Computed values

HfV₂B₆ (space group #191) / HSE06 / density of states N(E) averaged over approximately EF ± 0.2 eV 0.267 states/eV per atom / Voigt–Reuss–Hill shear modulus 247.9 GPa / E_Hill 577.3 GPa / c11 682.9 GPa / c12 96.91 GPa / c13 140.1 GPa
D022 tantalum trialuminide, (100) in-plane biaxial strain of -1.5%, no out-of-plane cell relaxation / PBEsol / lowest ω_opt(Γ) (< 0 if imaginary) 171.3 1/cm
potassium hexafluoroplatinate(IV) (space group #225) / PBEsol / low-frequency dielectric constant 6.9
SrH₄O₂Br₂ (space group #12) / PBEsol / CBM effective mass 0.44 m0
HfPbGe₂O₈ (space group #12) / PET-OMAD-S (machine-learned potential) / Voigt–Reuss–Hill shear modulus 94.38 GPa / E_Hill 244.4 GPa / Hill-averaged Poisson ratio 0.295 / speed of sound (longitudinal, polycrystalline) 6.341 km/s / transverse acoustic velocity vT in polycrystalline form 3.421 km/s / ΘD (elastic) 506.5 K
CaGa₂Sb₂O₇ (space group #155) / PBEsol / lowest ω_opt(Γ) (< 0 if imaginary) -47.60 1/cm / orientationally averaged electronic relative permittivity εr,∞ 3.917 / mean long-wavelength refractive index 1.979 / Δn (ne − no) -0.171
LaCuS₂ (space group #156), at p = 2 GPa / r2SCAN+D3(BJ) / calculated E_gap 1.72 eV
HgS (space group P42/mnm) / mBJ / calculated E_gap 0.76 eV; vs measured: HgS (P3121): band gap 2.1 eV (red form)